Computed values

## Mg2Hf2SbAs (Cmcm)
BLYP results
near-Fermi-level density of states (DOS, window half-width ≈ 0.4 eV): 0.416 states/eV per atom

## C54 TiSi2 (Fddd), Pb substituting for Si, 1 in 24
PBEsol results
substitutional energy: 2.6 eV

## CsBr2 (C2/m)
CAM-B3LYP results
G_Hill: 2.17 GPa
VRH Young's modulus: 5.94 GPa
Voigt-Reuss-Hill Poisson ratio ν_VRH: 0.371
longitudinal wave velocity of the polycrystalline aggregate: 1.798 km/s
polycrystalline transverse sound velocity: 0.815 km/s
Debye temperature from elastic constants: 74.43 K

## Rb2RhCo2S4 (Fmmm), (110) surface plane, thickness t = 7.4 Å
PBEsol results
computed band gap Eg: 0.0 eV